Calculated properties

| Formula | Symmetry | Case | Functional | Remark | Isotropic ⁸⁷Sr hyperfine coupling a [MHz] | Axial ⁸⁷Sr hyperfine coupling b (A∥ = a + 2b) [MHz] |
|---|---|---|---|---|---|---|
| HfZrO4 | Pc | Sr on Hf's site next to W on Hf's site, polar orthorhombic phase, Hf and Zr in alternate (001) planes, charge +1, spin 1/2, about C1 symmetry, nucleus: Sr with 8 O at 2.31 to 3.04 Å, part of the defect, 2.32 Å from the atom with the most spin | DD-PBE0 on HSE06 geometries | this charge is never the stable one; the isotropic part lacks core polarization | -18.9 | -6.90 |
| monoclinic HfO2 | P21/c | Cu(i)–Sr(Hf) center, charge +2, spin 1/2, about C1 symmetry, nucleus: Sr with 7 O at 2.28 to 2.53 Å, part of the defect, 2.37 Å from the atom with the most spin | r²SCAN on HSE06 geometries | the isotropic part lacks core polarization | -22.6 | -5.91 |